Simulation summary

* a-SiO₂ with an OH site density of 4.1 sites/nm², (2,4-dimethylpentadienyl)(ethylcyclopentadienyl)ruthenium adsorbed on a full inhibitor layer of bis(dimethylamino)dimethylsilane (bound by SiMe2(NMe2)2 + H* → SiC4H12N* + C2H7N; 2.1 per nm²), surface cell area 1.45 nm²: transition-state theory on ωB97M-V//r2SCAN+rVV10 (remark: not checked against measurements; one patch of a glass that a learned potential made; the slab has a lower form; with estimated vibrations) Arrhenius parameter E_a of molecular desorption at 250 °C 0.81 eV, log10 k_des (k_des in s⁻¹) for desorption of the intact molecule at 150 °C 9.2, log10 k_des (k_des in s⁻¹) for desorption of the intact molecule at 250 °C 11.1, log10 k_des (k_des in s⁻¹) for desorption of the intact molecule at 350 °C 12.3